DFT results

PbCdCu2STe3 in Cm, same cell size and shape as Cu2CdGeSTe3 by AM05 → density of electronic states g(E) within roughly 0.2 eV on either side of the Fermi level 0.158 states/eV per atom